Calculated properties

compound  system  method  remark  result
amorphous InGaZnO4  O atom (bonded to 1 In, 1 Ga and 1 Zn; 2.98 Å from the defect) at an O vacancy (charge 0; the missing O was bonded to 2 In, 1 Ga and 1 Zn; nearest metals Ga at 1.4 Å, In at 2.0 Å, Zn at 2.5 Å, In at 2.7 Å and Zn at 3.2 Å)  HSE06 on r²SCAN geometries  such values missed their lab check; a learned potential made the glass  quadrupole coupling C_Q of ¹⁷O 5.75 MHz
amorphous In-Zn oxide (In:Zn = 1:3)  In atom (bonded to 5 O; 3.28 Å from the defect) at an O vacancy holding two H (charge +2; as one H on metal and a hydroxyl; the missing O was bonded to 3 In and 1 Zn; nearest metals Zn at 2.1 Å, In at 2.1 Å, In at 2.2 Å, In at 2.7 Å and Zn at 2.8 Å)  DFT-r2SCAN  not checked against measurements; a learned potential made the glass; without the cell's charged background, about 0.2 eV higher per unit of positive charge; with the core hole its sign may differ  initial-state In 1s binding-energy shift (relative to its element's mean in the defect-free film) 0.27 eV; initial-state In 1s binding-energy shift (relative to the same atom without the defect) -0.05 eV
a free-standing (110) film of 6 cation layers cut from tetragonal (P42/nmc) HfO2  indexed on a 3.6 × 3.6 × 5.2 Å cell, at -1.5% biaxial strain, bare  HSE06 on r²SCAN+rVV10 geometries  not checked against measurements  energy of the equally strained crystal that it was cut from relative to the bulk monoclinic (P21/c) phase without strain 180.1 meV per cation
pristine NiAl(110)  Ti atom (bonded to 4 Br, and to Ni of the surface) of intact adsorbed TiBr4, coverage = 1.08/nm2  RPBE ΔSCF on r²SCAN+rVV10 geometries  its lab check passed, but had no case like this; its calibration, in a metal, may not carry over; less sure for a transition metal in a compound  core-level Ti 2p3/2 binding energy (from the Fermi level, calibrated to one measured line) 454.90 eV
HBr-induced splitting of InCl2(H2O)-PH2 (InP model cluster) at its In–P bond under aqueous conditions  3 more waters included explicitly, 1 mol dm⁻³ etchant with its components already associated, metal first takes up the new ligand  LC-ωPBE-D3(BJ)/SMD//B3LYP-D4  this method missed its lab check; the change with temperature is unreliable; the metal has fewer neighbors than in many solids, so may react far more easily than its film; the metal may hold too few waters; ωB97M-V's barriers on metals are below measured ones  log10 of the Eyring rate per bond in s⁻¹ (80 °C, 1 mol/L of preassociated etchant) 7.3
gaseous CoFCl2  name: dichlorofluorocobalt  binary-encounter-Bethe (BEB) theory on Hartree-Fock orbitals with an ωB97M-V threshold  not checked against measurements; Hartree-Fock's electronic state may differ from DFT's  peak total electron-impact ionization cross section 9.03 Å²; electron energy at the peak of the ionization cross section 84 eV
hexafluoroacetylacetone (enol) adsorbed on bare RuO2(110)  coverage 0.85 per nm², intact  vdW-DF2  the same calculation in r2SCAN+rVV10 missed its lab check; at best metastable, as a reacted form is lower in r2SCAN+rVV10  adsorption energy (negative if bound) -1.50 eV
hydroxylated monoclinic ZrO2(-111), with 4.5 bridging OH per nm²  reaction O-H* + HfCl4 → O-HfCl3* + HCl at a full inhibitor layer of butanethiol (bound by BuSH + OH* → C4H9S* + H2O; 3.0 per nm²), less one molecule per cell,, 1.33 nm² cell  HSE06-D3(BJ)//r²SCAN+rVV10  not checked against measurements; from a constrained structure, not a true saddle; the products lie above the transition state  transition-state energy (relative to the separated reactants) -2.44 eV; shift of the transition-state energy by the inhibitor (inhibited less uninhibited surface, each at its best site) 0.37 eV